{"compound": "TiSiC₂", "space_group": "P4̄m2, tetragonal", "system": "neutral carbon vacancy (next to 2 Si and 2 Ti), 32-atom supercell, elemental reference states", "method": "SCAN+rVV10", "remark": "doubtful: it includes the strain energy of another functional's geometry", "E_f [eV]": 1.96}
{"compound": "HfNi₂ZnAl₄", "space_group": "I4/mmm, tetragonal", "system": "neutral nickel on the zinc site, 32-atom supercell, elemental reference states", "method": "r²SCAN+rVV10", "E_f [eV]": 0.38}
{"compound": "Pd₅Al₆", "space_group": "C2/m, monoclinic", "system": "neutral palladium on the aluminum site (13-fold site), supercell of 33 atoms, under aluminum-rich conditions", "method": "DFT (r2SCAN)", "E_f [eV]": 2.55}
{"compound": "PbCd5S3Se3", "space_group": "Cm", "system": "neutral Se interstitial, 36-atom cell, from the pure elements", "method": "BEEF-vdW", "remark": "doubtful: it includes the strain energy of another functional's geometry", "E_f [eV]": 1.17}